DFT results

Crystal & Symmetry & Case & Functional & Remark & Density of states within about 0.4 eV of the Fermi energy [states/eV per atom] \\
\hline
CaLaRh2 & P4/mmm & neutral Ca vacancy, 32-atom cell & HSE06 & - & 0.339 \\
lanthanum aluminum silicide LaAl₃Si & I4mm, tetragonal & Ge-for-Al substitution (GeAl) (5-fold site), 1 in every 15 substituted & PBEsol & - & 0.467 \\
niobium molybdenum rhenium sulfide Nb₂MoReS₈ & Imm2, orthorhombic & Bi-for-S substitution (BiS) (site 3 of 4), 1 in every 16 substituted & rVV10 & doubtful: the average over energy may be far from the value at the Fermi level itself, and can even change the other way & 0.588 \\
HfCuZn & P31m & Cd substituting for Cu (next to 6 Hf and 3 Zn), 1 in 9 & r2SCAN & - & 0.539 \\